At the DFT-PBEsol level, a (100) slab of VO₂ (ca. 9 Å thick, outermost oxygen exchanged for selenium) shows a D(E) averaged from about 0.2 eV below to about 0.2 eV above EF of 0.414 states/eV per atom, a degree of spin polarisation around EF of 86.62 % and a maximum local spin moment of 1.075 Bohr magnetons.